Formula; Symmetry; Case; Method; Remark; Result
4H-SiC; P63mc; As on Si's site next to Cl on C's site, 4H polytype, charge +1, spin 1/2, on the hexagonal site of C and the hexagonal site of Si, about Cs symmetry, nucleus: Cl with 3 Si at 2.20 to 2.45 Å, part of the defect, 2.45 Å from the atom with the most spin; HSE06 hybrid DFT; -; "³⁵Cl quadrupole coupling constant 23.2 MHz; quadrupole asymmetry parameter 0.68; spin density integrated over the atom's Voronoi cell 0.022 electrons; integrated s spin density inside the atomic PAW sphere 0.007 electrons; integrated p spin density inside the atomic PAW sphere 0.005 electrons; atomic d spin population ρ_d (PAW sphere) 0.003 electrons"
baddeleyite (ZrO2); -; chlorine on the oxygen site adjacent to tantalum on the zirconium site, charge +1, spin 1/2, on the O site with 3 Zr at a mean 2.09 Å, about C1 symmetry, nucleus: Cl with 1 Ta at 2.37 Å, 2 Zr at 2.45 to 2.61 Å and 3 O at 2.63 to 2.71 Å, part of the defect, 2.37 Å from the atom with the most spin; PBEsol on HSE06 geometries; -; "³⁵Cl quadrupole coupling constant -14.0 MHz; spin density integrated over the atom's Voronoi cell 0.026 electrons"
α-Al2O3; R-3c, no. 167; chlorine on the oxygen site adjacent to silicon on the aluminum site, charge +1, spin 1/2, about C1 symmetry, nucleus: Cl with 3 Al at 2.12 to 2.23 Å and 1 Si at 2.38 Å, part of the defect, 2.38 Å from the atom with the most spin; HSE06 hybrid DFT; "this charge is never the stable one; the sign means little, as η is near 1"; "³⁵Cl quadrupole coupling constant 14.1 MHz; quadrupole asymmetry parameter 0.94"